First-principles data

| Compound | Space group | Functional | Result |
|---|---|---|---|
| GeLi2O4Rb2 | P-1, triclinic | an optimally tuned hybrid (PBE-based, with a spin-orbit correction) | theoretical difference between the minimum direct gap and the fundamental gap with the optimally tuned hybrid functional 0.07 eV |
| BaCd2Ge2 | I4/mmm, tetragonal | r2SCAN meta-GGA | D_calc 6.71 g cm⁻³; formation energy with respect to competing phases -24 meV atom⁻¹; cohesive energy per atom 2.81 eV/atom; density of states at the Fermi level 0.17 per eV per atom |